| compound | case | functional | remark | binding energy of the Cu 2p3/2 photoemission line (zero at the Fermi level, calibrated using one measured line) [eV] | ΔBE(Cu 2p3/2) vs. the substrate peak [eV] | Cu 2p3/2 BE shift from the substrate line (initial-state part only) [eV] | final-state (screening) contribution to the Cu 2p3/2 binding energy shift from the substrate line [eV] |
|---|---|---|---|---|---|---|---|
| bare Cu(111) | surface Cu atom (bonded to 9 Cu, and to 2 C of the adsorbate; 0.1 Å above the adsorbate-free surface's top heavy atom; one of 2 alike) beside reacted LaCp3 (split into C10H10La (on Cu) and C5H5 (on Cu)), coverage 1.14 per nm² | r2SCAN ΔSCF on r2SCAN+rVV10 geometries | its lab check passed, but had no case like this; other products may be lower | 932.72 | -0.08 | -0.14 | 0.06 |